r²SCAN+rVV10 predicts that (2,4-dimethylpentadienyl)(ethylcyclopentadienyl)ruthenium adsorbed on a full inhibitor layer of acetic acid (bound by AcOH → C2H3O2* + ½ H2; 5.6 per nm²), less one molecule per cell, on TiN(100) (clean surface) (lateral cell area: 1.78 nm²) has a nearest-neighbor distance from the molecule's C to surface Ti of 3.21 Å, a precursor Ru height relative to the top of the undisturbed layer (highest heavy atom) of 1.0 Å and a q_Bader of the adsorbed molecule of 0.01 e.